Simulation summary

MnFe$_5$Al$_4$ intermetallic (space group P4/mmm) by PET-OMat-S (machine-learned potential) => elastic constant C44 140.4 GPa, Poisson's ratio (Hill average) 0.272, longitudinal speed of sound in a polycrystal 6.859 km/s, transverse speed of sound in a polycrystal 3.837 km/s, elastic Debye temperature 561.1 K
CS2 (space group P42/mnm) by PET-MAD-S 1.6+D3(BJ) (machine-learned potential) (remark: doubtful: it relaxed to a cell whose proportions differ from the given one's by over 8%) => elastic constant C44 3.03 GPa, Poisson's ratio (Hill average) 0.225